Calculated properties

| Compound | Space group | Theory | Volume [Å³ per atom] |
|---|---|---|---|
| NaCuMn2O6 | P63/mcm, #193 | r²SCAN+rVV10 | 11.8 |
| ReNClF5 | P21/m, #11 | r²SCAN+rVV10 | 15.3 |